First-principles data

When monoclinic ordered Ge0.25Si0.75O2 (C2, #5) (+1% (100) biaxial strain) is calculated with LDA, the maximum first-shell Si–neighbour separation r_max is 1.619 Å and the relative change in the (100) interplanar spacing is -0.060 %. We ran PBEsol on orthorhombic hafnium(IV) silicate (HfSiO4) (Cmmm, #65) (under an applied pressure of 3 GPa) and found that its maximum first-shell Si–neighbour separation r_max is 1.870 Å and its relative volume change is -1.129 %. We ran PBEsol on orthorhombic ordered W0.5Mo0.5Ge0.5Si1.5 (Amm2, #38) (+1% (100) biaxial strain) and found that its maximum first-shell Si–neighbour separation r_max is 2.736 Å and its relative change in the (100) interplanar spacing is -0.349 %. When monoclinic IrNi3Ge2Si2 (Pm, #6) (+3% (001) biaxial strain) is calculated with PBE, the maximum first-shell Si–neighbour separation r_max is 2.857 Å and the relative change in the (001) interplanar spacing is -3.181 %. When orthorhombic Ta2NbSi6 (C222, #21) (-1.6% (100) biaxial strain) is calculated with PBE, the maximum first-shell Si–neighbour separation r_max is 2.853 Å and the relative change in the (100) interplanar spacing is 0.689 %. We ran PBE on TiPtSi2 (Pmn21) (+2% biaxial strain in the (001) plane) and found that its maximum first-shell Si–neighbour separation r_max is 2.695 Å and its relative change in the (001) interplanar spacing is -1.641 %. When monoclinic Pt3NiGe2Si2 (Pm, #6) (+3% (100) biaxial strain) is calculated with PBEsol, the maximum first-shell Si–neighbour separation r_max is 2.856 Å and the relative change in the (100) interplanar spacing is -2.897 %. When monoclinic GeSiCSn (Pm, #6) (-0.5% (010) biaxial strain) is calculated with PBEsol, the maximum first-shell Si–neighbour separation r_max is 1.879 Å and the relative change in the (010) interplanar spacing is 0.301 %. We ran r2SCAN on Si8CGe7 (Amm2) (-2% uniaxial strain along [100]) and found that its maximum first-shell Si–neighbour separation r_max is 2.415 Å and its average strain perpendicular to the loading direction is 0.374 %. When NbTi3Si2Ge2 (Pmmm) (+2.25% uniaxial strain along [010]) is calculated with PBEsol, the maximum first-shell Si–neighbour separation r_max is 2.957 Å and the average strain perpendicular to the loading direction is -0.452 %. We ran PBEsol on monoclinic ordered NiGe0.5Si0.5 (P21/m, #11) (-1.2% (001) biaxial strain) and found that its maximum first-shell Si–neighbour separation r_max is 2.363 Å and its relative change in the (001) interplanar spacing is 1.295 %. When Sn2PbSi (Pmm2) (+1.5% biaxial strain in the (001) plane) is calculated with PBE, the maximum first-shell Si–neighbour separation r_max is 2.770 Å and the relative change in the (001) interplanar spacing is -1.476 %. When orthorhombic ordered Si0.5Ge0.5 (Amm2, #38) is calculated with PBE, the maximum first-shell Si–neighbour separation r_max is 2.442 Å. When monoclinic TiGeSi (C2/c, #15) (+1.6% (001) biaxial strain) is calculated with PBEsol, the maximum first-shell Si–neighbour separation r_max is 2.867 Å and the relative change in the (001) interplanar spacing is -0.466 %. When orthorhombic ordered NbTi3Si3.5Ge0.5 (Pmmm, #47) (under an applied pressure of 2 GPa) is calculated with r2SCAN, the maximum first-shell Si–neighbour separation r_max is 2.943 Å and the relative volume change is -1.583 %. When GeSi2N4 (P21/m) (-2.4% biaxial strain in the (001) plane) is calculated with PBEsol, the maximum first-shell Si–neighbour separation r_max is 1.738 Å and the relative change in the (001) interplanar spacing is 1.857 %.